Calculated properties

HISS run on single N-for-O substitution in a low-density model of amorphous InGaZnO4 at 5.24 g/cm³, O site with Ga–O = 1.82 Å, Zn–O = 1.90 Å and In–O = 2.11 Å before defect formation (remark: a learned potential made the glass; not checked against measurements, and a related check on crystals missed; a single hole may be bound too weakly; one site in one model; includes a lasting rearrangement of the glass) finished: effective two-electron correlation energy (U_eff) = 0.97 eV
harmonic transition-state theory on optB88-vdW//rev-vdW-DF2 run on reaction SiI* + H* → HI* + Si* on Si-terminated hexagonal MoSi2(10-11) (remark: the same calculation in rev-vdW-DF2 missed its lab check on barriers; no saddle was found on the path) finished: log10 of the forward rate constant in s⁻¹ at 200 °C, per site at unit coverages = -2.9, log10 of the forward rate constant in s⁻¹ at 300 °C, per site at unit coverages = 0.2, log10 of the forward rate constant in s⁻¹ at 400 °C, per site at unit coverages = 2.4, log10(k_rev/s⁻¹) at 300 °C, per site at unit coverages = 10.7
r2SCAN-D4//ωB97X-D3(BJ) run on gas-phase ion-pair formation e⁻ + SnMe(NMe2) → Sn(NMe2)⁺ + CH3⁻ + e⁻ (remark: not checked against measurements) finished: thermodynamic threshold energy at 0 K = 8.78 eV
RPBE on rescaled r2SCAN geometries run on single O atom inserted into amorphous W36Si14N50, in one cell, at the most stable site, with nearby atoms Si 1.66, W 2.16, W 2.60, W 2.61 Å away, without zero-point energy (remark: not checked against measurements; a learned potential made the glass) finished: dissolution energy per atom from gaseous triplet O2 at the most stable site = -3.21 eV
DFT-PBEsol run on the (210) twin boundary in monoclinic HfO2 (remark: not checked against measurements; a lower structure may exist) finished: grain-boundary energy, γ_GB = 1.514 J/m²
ωB97M-V//ωB97X-D3(BJ) run on the gas-phase dissociative ionization e⁻ + SnF4(NHMe2) → SnF4⁺ + HNMe2 + 2 e⁻ (remark: not checked against measurements) finished: thermodynamic threshold energy at 0 K = 15.47 eV
r2SCAN+rVV10 run on isolated slab with 6 metal-atom layers built from bulk non-polar Pbcn ZrO2 in the (100) orientation, hkl in the 5.0 × 5.6 × 5.2 Å cell setting, 2 H2O/29 Å² adsorbed on each face (remark: not checked against measurements; the Pbcn crystal isn't quite a minimum) finished: total energy referenced to the bulk monoclinic (P21/c) crystal and isolated H2O molecules at T = 0 K = 99.9 meV per cation
rev-vdW-DF2 run on O migration (inward) at C54 TiSi2(111) (Si termination), axes a < b < c, 1.5 O atoms/nm², from its most stable site up to 2.15 Å deep to that 2.15 to 4.3 Å deep (remark: not checked against measurements; the clean surface is partly reconstructed) finished: overall energy barrier without zero-point correction = 0.63 eV, ZPE correction to E_a = -0.03 eV, frequency factor at 300 °C = 9e+12 s⁻¹
PBEsol ΔSCF on r2SCAN+rVV10 geometries run on pristine Ru(0001), C atom (in C10H9Ru; bonded to H, 2 C and Ru; one of 7 alike) of reacted RuCp2 (split into C10H9Ru (on Ru) and H (on Ru)), θ = 0.99 nm⁻² (remark: not checked against measurements; other products may be lower) finished: ΔBE(C 1s) vs. C bonded to H, 2 C and Ru in RuCp2(g) after adding Φ of the adsorbate-free surface = -0.64 eV
r2SCAN+rVV10 run on SF6 on Ta-ended bare θ-TaN(0001), coverage 1.12 per nm², reacted: split into SF (on Ta) and 5 × F (on Ta), 5 S-F bonds opened (remark: this method missed its lab check; the surface is metastable, as it has a lower form; other products may be lower) finished: reactive adsorption energy relative to the gas-phase molecule (negative = exothermic) = -17.86 eV
rev-vdW-DF2 run on a 5-layer stack of BN in Ab Ca Bc Cb Bc stacking, sites lettered from the bottom, anions in capitals (remark: not checked against measurements) finished: VBM energy with the top-side vacuum level set to zero = -6.036 eV, E_CBM w.r.t. the vacuum above the top surface = -1.874 eV
DFT-r2SCAN run on c-silicon, Pd_Si defect, most stable geometry for each charge state finished: lowest principal elastic dipole moment at charge +1 and E_F = E_v (positive sign: defect expands the lattice) = -3.9 eV, intermediate principal double-force moment of the defect (elastic dipole, positive = expansive), charge +1, Fermi level at the top of the valence band = -3.0 eV, highest principal component of the elastic dipole tensor, P_max (charge state +1, Fermi level at the valence band maximum, positive for expansion of the host) = 5.1 eV
PBEsol on HSE06 geometries run on amorphous Al2O3 with an amorphous ZrO2 overlayer, interstitial H (charge -1; 0.1 Å into the amorphous Al2O3 from the interface; nearest its centre are H at 0.0 Å, Zr at 2.0 Å and Zr at 2.0 Å) in a stack (remark: atoms' shifts narrowly missed their lab check; one small model of the interface) finished: defect-induced chemical shift of the zirconium 3d binding energy (initial state, one atom, lower-valued of 2 environments at 2.0 Å from the defect centre) = -0.36 eV, defect-induced Zr 3d XPS binding energy shift in the initial-state approximation for the one atom of the higher-valued of 2 types located 2.0 Å from the center of the defect = -0.27 eV, defect-induced O 1s BE shift in the initial-state approximation (one atom, 2.2 Å from the defect center) = -0.65 eV, defect-induced chemical shift of the oxygen 1s binding energy (initial state, one atom, lower-valued of 2 environments at 2.3 Å from the defect centre) = -0.26 eV, defect-induced O 1s XPS binding energy shift in the initial-state approximation for the one atom of the higher-valued of 2 types located 2.3 Å from the center of the defect = -0.14 eV, defect-induced O 1s BE shift in the initial-state approximation (one atom, 2.4 Å from the defect center) = -0.10 eV
ωB97M-V//ωB97X-D3(BJ) run on gas-phase dissociative ionization e⁻ + Rh(EtCp)(C2H4)2 → Rh(EtCp)(C2H4) + C2H4⁺ + 2 e⁻ (remark: not checked against measurements) finished: thermodynamic threshold energy at 0 K = 11.80 eV
scalar-relativistic r2SCAN run on isolated neutral Sr–Pd diatomic system, lowest-energy electronic solution found finished: highest occupied molecular orbital energy at a separation of 0.7 Å = -2.30 eV, highest occupied molecular orbital energy at a separation of 0.8 Å = -2.96 eV, highest occupied molecular orbital energy at a separation of 0.9 Å = -3.25 eV, highest occupied molecular orbital energy at a separation of 1 Å = -3.34 eV, highest occupied molecular orbital energy at a separation of 1.1 Å = -3.32 eV, highest occupied molecular orbital energy at a separation of 1.2 Å = -3.28 eV
ωB97M-V//ωB97X-D3(BJ) run on gaseous Mo(O)H⁺, cation of: hydridooxomolybdenum finished: spin multiplicity of the lowest electronic state = 3
LC-ωPBE-D3(BJ)/SMD//B3LYP-D4 run on water-induced splitting of the Si–N linkage of Si(NHSiH3)2F-NHSiH3 (a molecular model of silicon nitride) in aqueous media, in neat water with 3 additional explicit waters, associative route (remark: this method missed its lab check) finished: ΔG_RC relative to isolated reactants (T = 25 °C) = 26.0 kJ mol⁻¹, ΔG_TS1 relative to the sum of the isolated reactants (Si–O bond making, T = 25 °C) = 46.3 kJ mol⁻¹, free-energy difference at 25 °C (first intermediate, an adduct, minus separated reactants) = 34.2 kJ mol⁻¹, Gibbs free energy change from the isolated reactants to the second transition state (involving 3 H transfers) at 25 °C = 66.9 kJ mol⁻¹, Gibbs free energy change from the separated reactants to the second intermediate, an adduct, at 25 °C = 13.3 kJ mol⁻¹, ΔG(TS3, Si–N cleavage) vs. separated reactants at 25 °C = 18.5 kJ mol⁻¹
rev-vdW-DF2 run on the reaction Ni(iPr-amd)* → Ni(CH3CH(CH3)NC(CH3)NC(CH3)CH3)* + H* on Ni-terminated δ-Ni2Si(100) (axes b < a < c), iPr-amd: N,N'-diisopropylacetamidinate (remark: this method puts whole depositions too far uphill) finished: reaction energy with each species adsorbed separately = 0.10 eV
r2SCAN+rVV10 run on Sn(NMe2)4 adsorbed on amorphous SiO2 with 4.1 OH per nm², coverage 0.69 per nm², reacted: SnC8H25N4 (with H from the surface, on O) (remark: this method missed its lab check; one small patch, and a learned potential made the glass; the surface is metastable, as it has a lower form; other products may be lower) finished: reactive adsorption energy relative to the gas-phase molecule (negative = exothermic) = -2.17 eV
DFT-PBEsol run on tetragonal (P42/nmc) ZrO2 with La on 12.5% of the cation sites, Ce on 6.25% of the cation sites and compensating vacancies on 3.12% of the O sites, stress-free, one quasi-random Zr26La4Ce2O62 cell (remark: the same calculation in r2SCAN+rVV10 missed its lab check; the tetragonal cell is distorted, and is tetragonal only on average) finished: mean strain-clamped static permittivity, electronic plus ionic = 38.3, lowest principal static dielectric constant at constant strain = 29.2, middle principal static relative permittivity at fixed strain = 32.9, largest eigenvalue of the static dielectric tensor at fixed strain = 52.7
PBEsol ΔSCF on r2SCAN+rVV10 geometries run on bare MgO(100), C atom (bonded to 3 H and N; one of 8 alike) of intact adsorbed Ti(NMe2)4, coverage 0.71 per nm² (remark: not checked against measurements) finished: C 1s binding energy shift relative to C bonded to 3 H and N in gas-phase TDMAT = -0.64 eV
r2SCAN+rVV10//PBE0-D3(BJ) run on gas-phase reaction Zr2Br8 → 2 ZrBr4 (remark: not checked against measurements) finished: dissociation enthalpy (T = 298 K) = 31.0 kJ mol⁻¹
r2SCAN with HSE06 band edges + a hydrogenic model with r2SCAN's band mass run on cubic SrTiO3 in Pm-3m, As on Sr's site (remark: the host's gap is unsure) finished: E(+/0) - E_VBM = 3.33 eV, E_CBM - E(+/0) = 0.00 eV
binary-encounter-Bethe (BEB) theory on Hartree-Fock orbitals with an ωB97M-V threshold run on gaseous MoO2(acac), name: (acetylacetonato)dioxomolybdenum (remark: not checked against measurements; Hartree-Fock's electronic state may differ from DFT's) finished: total EI cross section (8 eV) = 0.0144 Å², total EI cross section (10 eV) = 0.167 Å², total EI cross section (12 eV) = 0.495 Å², total EI cross section (15 eV) = 1.53 Å², total EI cross section (20 eV) = 4.87 Å², total EI cross section (30 eV) = 10.9 Å²
PBEsol ΔSCF on r2SCAN+rVV10 geometries run on non-crystalline Al2O3 carrying 7.2 OH per nm² of surface, N atom (in C6H19AlN3; bonded to 2 C and Al, and to Al of the surface) of reacted Al(NMe2)3 (turned into C6H19AlN3 (with H from the slab, on Al and O)), θ = 0.90 nm⁻² (remark: not checked against measurements; one small patch, and a learned potential made the glass; the surface is metastable, as it has a lower form; other products may be lower) finished: N 1s CLS (reference: N bonded to 2 C and Al in gas-phase Al(N(CH3)2)3) = 0.64 eV
RPBE//rev-vdW-DF2 run on Co(cyclo[CCHCHCHCH])(CO)2 adsorbed on Si-terminated CoSi2(111) (remark: the same calculation in rev-vdW-DF2 missed its lab check; some starts fell apart, so it may be short-lived) finished: formation energy (reference phases: Co(s), CH4(g), H2O(g), H2(g)) = 10.88 eV
ωB97M-V//ωB97X-D3(BJ) run on gaseous FeF2(CO)4, name: tetracarbonyldifluoroiron (remark: not checked against measurements) finished: VDE (rearranged anion) = 3.26 eV
DFT-r2SCAN run on orthorhombic Pd3Si in Pnma, no. 62, at the r2SCAN equilibrium geometry, lattice constants ordered c < a < b finished: resistivity–mean free path product for transport along a, constant-λ approximation = 31.6 ×10⁻¹⁶ Ω m², resistivity–mean free path product for transport along b, constant-λ approximation = 27.1 ×10⁻¹⁶ Ω m², c-axis ρ₀λ figure of merit in the constant-mean-free-path approximation = 34.3 ×10⁻¹⁶ Ω m², ρ_0λ from the directionally averaged conductivity in the constant-mean-free-path approximation = 30.7 ×10⁻¹⁶ Ω m²
DFT-r2SCAN run on amorphous In-Ga-Zn oxide (In:Ga:Zn = 3:1:2), In atom (bonded to 5 O; 3.76 Å from the defect) at interstitial H (charge +1; as a hydroxyl; nearest metals In at 2.6 Å, In at 2.6 Å, In at 2.7 Å, In at 3.1 Å and In at 3.3 Å) (remark: not checked against measurements; a learned potential made the glass; without the cell's charged background, about 0.2 eV higher per unit of positive charge; with the core hole its sign may differ) finished: initial-state In 1s core-level binding energy shift relative to the In average in the defect-free film = 0.18 eV, initial-state ΔBE(In 1s) vs. the same atom without the defect = 0.04 eV
RPBE run on RuAl (CsCl prototype), Σ5 (310)[001] symmetric tilt GB, Mg on Ru site, one solute per 0.84 nm² of boundary area (remark: not checked against measurements) finished: minimum segregation energy over all sites, relative to a substitutional site in bulk RuAl (negative if bound) = -1.07 eV
scalar-relativistic r2SCAN run on isolated neutral As–Rb diatomic system, lowest-lying state found, unrestricted orbitals finished: N↑ − N↓ at 2.2 Å separation = 0.00, N↑ − N↓ at 2.4 Å separation = 2, N↑ − N↓ at 2.6 Å separation = 2, N↑ − N↓ at 2.8 Å separation = 2
rev-vdW-DF2 run on pseudomorphically strained Cu thin film on an adsorbate-free cubic TaN(100) substrate (remark: the same calculation in r2SCAN+rVV10 missed its lab check on wetting; a form with a torn or sheared substrate is lower; includes a change of the substrate itself; a soft, vacancy-free slab, unlike the real crystal; the slab's layers can slide, which moves energies by 0.2 eV) finished: ΔE_f (ML 3) per atom vs. unstrained bulk metal = 0.09 eV